[r2SCAN] Ca3Ga11 (space group Immm), (001) surface: surface formation energy = 0.7 J/m^2
[r2SCAN] yttrium zirconium nitride YZr2N3 (space group C2/m), (131) facet: surface formation energy = 1.4 J/m^2
[r2SCAN+rVV10] tetragonal barium titanate(210) surface, against: Si: VBM depth below vacuum (semi-local functional) = 5.29 eV, CBM depth below vacuum (semi-local functional) = 3.06 eV [measured: BaTiO3 (P4mm): electron affinity = 3.82 eV]
[r2SCAN] intermetallic Rh3CuAl2(11-20) surface (space group P-3m1) (remark: on (11−20), O next to Al and Rh, H to Rh): EFS(H2O dissociation, adjacent fragments, r²SCAN) = -1.10 eV
[r2SCAN] thorium cobalt silicide Th3CoSi2 (space group Pnma): magnetic moment per atom = 0.2 Bohr magnetons per atom
[r2SCAN+rVV10] cadmium tin arsenide CdSn2As2 (space group R-3m), (01-12) facet: surface formation energy = 0.6 J/m^2
[r2SCAN] yttrium iron telluride Y5Fe2Te2 (space group Cmcm): E_form = -0.7 eV per atom
[r2SCAN] intermetallic Hf3Co2Zn3 (space group P-62m): E_form = -0.3 eV per atom